DFT results

formula  space group  case  theory  electronic density of states near the Fermi level (within about 0.4 eV) [states/eV per atom]
HfZrSeTe3  #1  -  r2SCAN+D3(BJ)  0.179
Sc4C2Bi  R-3m  Cd substituting for Bi, 1 in 4  DFT-r2SCAN  0.585